First-principles data

| Compound | Symmetry | Case | Functional | Remark | Result |
|---|---|---|---|---|---|
| clean (100) facet of TiN | - | ordered monolayer of the phosphonic acid C6H6F9O3P (R-PO(OH)2 → RPO3H* + ½ H2, R = 1H,1H,2H,2H-perfluorohexyl), molecules packed at 2.8 per nm², 1 to a cell | BEEF-vdW on rev-vdW-DF2 geometries | this kind of calculation missed its lab check; such changes were mostly too negative | change in work function after coating (Δφ) 0.65 eV |
| Ta(110) (clean surface) | - | surface Ta atom (bonded to H and 10 Ta, and to B of the adsorbate; level with the adsorbate-free surface's top heavy atom; one of 2 alike) beside reacted B2H6 (split into 2 × BH2 (on Ta) and 2 × H (on Ta)), adsorbed at a surface density of 0.81 × 10¹⁴ per cm² | RPBE ΔSCF on r2SCAN+rVV10 geometries | its lab check passed, but had no case like this; other products may be lower | Ta 4f7/2 core-level binding energy relative to EF (calibrated against one experimental peak) 21.87 eV; ΔEB(Ta 4f7/2) relative to the substrate line 0.31 eV |
| Si(100)-(2×1):H,OH with one of each on every dimer and all OH along the same edge of the row | - | Hf atom (in C16H41HfN4; bonded to 4 N, and to O of the surface) of reacted Hf(NEt2)4 (turned into C16H41HfN4 (with H from the slab, on O)), adsorbed at a surface density of 0.42 × 10¹⁴ per cm² | PBEsol ΔSCF on r2SCAN+rVV10 geometries | not checked against measurements; the surface is metastable, as it has a lower form; other products may be lower; less sure for a transition metal in a compound | core-level Hf 4f7/2 binding-energy shift (relative to Hf bonded to 4 N in gaseous Hf(NEt2)4) 0.06 eV |
| InN (10-10) surface, otherwise clean | - | reaction Al(CH3)3(g) + NH2* → NH(Al(CH3)2)* + CH4(g) (exchange with a surface group; the two bonds swap partners) at a surface In atom, neighbouring N atom carrying H, lateral cell area 1.61 nm² | RPBE//r2SCAN+rVV10 | not checked against measurements; the surface rearranged as it relaxed | adsorption energy before reaction, E(adsorbed) − E(separated) -1.26 eV; ΔE_rxn from the separated reactants to the separated products -1.65 eV; E_rxn with the gaseous product still adsorbed, relative to the separated reactants -1.55 eV; E_des of the gaseous product -0.10 eV |
| zincblende ZnS | - | substitutional Ge on the Zn site, spin state with total moment 1 μB for defect charge +1 and 0 μB for defect charge 0 | HISS | from an extrapolated curve; such barriers missed their lab check, and real ones can be far lower | height of the crossing point above the initial-state minimum in the configuration coordinate diagram, electron capture at q = +1 0.48 eV |
| amorphous Ga-Zn-O with Ga:Zn = 1:1 | - | O atom (bonded to 2 Ga and 1 Zn; to 2 Ga and 2 Zn without the defect; 3.03 Å from the defect) at an O vacancy (charge +2; the missing O was bonded to 1 Ga and 3 Zn; nearest metals Ga at 2.1 Å, Zn at 2.7 Å, Zn at 2.8 Å, Zn at 2.9 Å and Ga at 3.2 Å) | DFT (r2SCAN) | such values missed their lab check; a learned potential made the glass; includes a lasting rearrangement of the glass | oxygen-17 quadrupolar coupling C_Q 5.91 MHz; EFG tensor asymmetry 0.60 |
| short-circuited RhAl(001)/Ga0.67Sc0.33N(0001)/RhAl(001) capacitor with a wurtzite film and Al-terminated electrodes | - | abrupt-interface single-domain slab with 8 cation planes, minority cations forming ordered zigzag chains, film lattice imposed in plane on CsCl-type RhAl | PBEsol on r2SCAN+rVV10 geometries | the same calculation in HSE06 missed its lab check | EC − EF at the interface that the polarisation points away from 0.47 eV; electron barrier height for polarization directed toward the interface 1.59 eV; hole injection barrier at the electrode from which the polarization points away 2.59 eV; hole Schottky barrier height with polarization pointing toward the interface 1.46 eV |
| Ge(111) with a single bromine atom chemisorbed on each first-layer germanium atom | - | etch step (*Ge)3GeBr + HF(g) → (*Ge)2GeBrF + *GeH (HF breaking the Ge-Ge back bond), 1.25 nm² surface cell | r2SCAN+rVV10 | other bonds change too; the product probably lies well above its usual form | d(Ge–F) of the new bond in the product 1.77 Å; d(Ge–H) of the new bond in the product 1.58 Å |
| baddeleyite-type HfO2 | - | Ca-Ta pair (Ca_Hf–Ta_Hf), charge 0, spin 1/2, about C1 symmetry, nucleus: Hf with 7 O at 2.03 to 2.23 Å, 3.2 Å from the atom with the most spin | hybrid DFT (HSE06) | this charge is never the stable one | Voronoi spin population of the atom -0.003 electrons; d-orbital spin population in the atom's PAW sphere -0.003 electrons |
| β-Ga2O3 | C2/m, No. 12 | H-O pair (H_i–O_i), spin state with total moment 0 μB for defect charge +1 and 1 μB for defect charge 0 | DFT (r2SCAN) | a lower electronic state was found; one charge is never the lowest (negative U); one vibration describes it poorly; from an extrapolated curve; such barriers missed their lab check, and real ones can be far lower | height of the crossing point above the initial-state minimum in the configuration coordinate diagram, electron capture at q = +1 0.74 eV |
| S at the Mo(110)/TaN(0001) coincidence interface with N-terminated WC-type TaN | - | solute coverage 1 atom per 1.05 nm², 15:14 coincidence cell, 0.4° rotation, TaN strained 1.4% and -0.7% | DFT (r2SCAN) | not checked against measurements; an idealized interface, with no sites tried inside the TaN; the fracture surfaces are metastable; the host has moments that may be an artifact | E_seg,FS (solute, bulk Mo substitutional site to Mo fracture surface, negative if bound) -5.18 eV |
| aluminum nitride (AlN) | - | Ca-Ti pair (Ca_Al–Ti_Al), charge -1, spin 1/2, about Cs symmetry, nucleus: N with 2 Al at 1.84 Å, 1 Ti at 1.90 Å and 1 Ca at 2.26 Å, 1.9 Å from the atom with the most spin | r2SCAN on HSE06 geometries | in a test radical the isotropic part was over 25% off the all-electron value | a_iso(¹⁴N) -3.75 MHz; dipolar hyperfine coupling T of ¹⁴N (A∥ = A_iso + 2T) -0.76 MHz |